r2SCAN + SOC + Boltzmann transport with a constant mean free path run on strontium nickel phosphide (SrNi2P4) (Fddd), crystal structure from r²SCAN, cell edges a, b, c in order of increasing length (remark: not checked against measurements) finished: relative resistivity change in a transverse magnetic field (orbital effect, averaged over three axes, B times mean free path of 100 T nm) = 1.9 %, relative resistivity change in a transverse magnetic field (orbital effect, averaged over three axes, B times mean free path of 1000 T nm) = 56 %, longitudinal Lorentz-force magnetoresistance Δρ/ρ0 (three-axis mean, B × mean free path = 100 T nm) = 0.65 %, longitudinal Lorentz-force magnetoresistance Δρ/ρ0 (three-axis mean, B × mean free path = 1000 T nm) = 16 %
HSE06 run on monoclinic HfO2, Hf self-interstitial, charge +1, spin 1/2, about C1 symmetry, nucleus: O with 5 Hf at 2.15 to 2.47 Å and 1 O at 2.43 Å, 2.47 Å from the atom with the most spin finished: p-projected spin magnetization within the atom's PAW sphere = 0.002 electrons
r2SCAN on r2SCAN+rVV10 geometries run on OSG network (SiCOH) of composition Si30C10O55H30 with a third as many CH3 groups as silicon atoms, reaction Si-O + H2O → Si-OH + H-O of one molecule with one Si-O bond, scission of a representative 1.62 Å bond, with 4 O around the attacked silicon and 2 Si subtending 132° at the leaving oxygen (remark: barely checked against measurements; the glass is a bond-switching model; probably about 0.2 eV too low, to judge by coupled cluster on molecules) finished: transition-state energy relative to the gas-phase molecule and pristine glass = 1.62 eV, transition-state energy above the molecule's lowest state beside the bond = 1.95 eV
PBEsol run on single Mo adatom on Ru(0001) with In in a quarter of its top layer (remark: the same calculation in r2SCAN+rVV10 missed its lab check on metal adatoms; the added element's arrangement is assumed) finished: adatom adsorption energy, E_ads = E(slab+atom) − E(slab) − E(atom) = -6.024 eV
HSE06 run on F interstitial defect in amorphous InGaZnO4, site where it relaxes to a fluoride ion in the -1 charge state, F coordinated to Zn (1.96 Å) and Ga (2.00 Å), Fermi level at the CBM, relative to ½F2 (remark: a learned potential made the glass; not checked against measurements; one site in one model) finished: formation energy at charge -1 = -3.31 eV
PBEsol run on InP (F-43m), in compression along [100], other stresses relaxed finished: compressive Cauchy stress at a compressive strain of 0.8% = 0.45 GPa, compressive Cauchy stress at a compressive strain of 2% = 1.09 GPa, compressive Cauchy stress at a compressive strain of 4% = 2.05 GPa, compressive Cauchy stress at a compressive strain of 6% = 2.89 GPa, compressive Cauchy stress at a compressive strain of 8% = 3.63 GPa, compressive Cauchy stress at a compressive strain of 10% = 4.24 GPa
ωB97M-V//r2SCAN+rVV10 run on hydroxylated m-ZrO2(-111) with 4.5 bridging OH/nm², reaction [C4H8O]H* + HfCl4 → [C4H8O]HfCl3* + HCl at a full inhibitor layer of butanal (bound by butanal + H* → C4H9O*; 3.0 per nm²), 1.33 nm² surface unit cell (remark: not checked against measurements; the separated products may be too high) finished: reaction energy from the separated reactants to the separated products = -1.64 eV
HSE06 run on 3R-MoS2, Cu interstitial, each chemical potential set to the energy per atom of the pure element (remark: a lower state may be missing; not checked against measurements) finished: defect formation enthalpy with the Fermi energy at midgap = 0.93 eV, stable charge state q at midgap EF = 1 e, E_f(q = +1, EF = E_VBM) = 0.26 eV
HISS run on zinc oxide (ZnO), Pd on the Zn site, net magnetization 2 μB (q = +2), 3 μB (q = +1) (remark: a lower electronic state was found; one vibration describes it poorly; from an extrapolated curve; such values missed their lab check) finished: Huang–Rhys factor S for relaxation in charge state +2 from the geometry of charge state +1 = 34
rev-vdW-DF2 on r2SCAN+rVV10 geometries run on SiO2 glass, reaction Si-O + HCl → Si-Cl + H-O of one molecule with one Si-O bond, scission of a representative 1.61 Å bond, with 4 O around the attacked silicon and 2 Si subtending 158° at the leaving oxygen (remark: the same calculation in r2SCAN+rVV10 missed its lab check on reaction energies; a learned potential made the glass) finished: overall reaction energy from the free gas molecule and guest-free glass to the product (negative if downhill) = 1.02 eV
HSE06 run on interstitial O in a stack with an a-HfO2 dielectric, TiN(111) top and bottom electrodes and 5.2 extra O per nm², interface 1, 2.5 Å on the electrode side, density per area 8.6×10¹³ cm⁻² (remark: one site in one model; only metastable here; includes a wider rearrangement of the stack; run without spin; only its sign was checked against measurements) finished: shift of the metal/oxide barrier for electrons (positive toward higher effective work function) = -0.02 eV
LC-ωPBE-D3(BJ)/SMD//B3LYP-D4 with no outer waters run on reaction [Pb(NH3)2(H2O)2]²⁺ + NH3 ⇌ [Pb(NH3)3(H2O)2]²⁺ in aqueous solution (remark: the same calculation in ωB97M-V/SMD missed its lab check; the method's mean absolute error on like measurements is 8.8 log units) finished: log K for binding at 25 °C = 2.0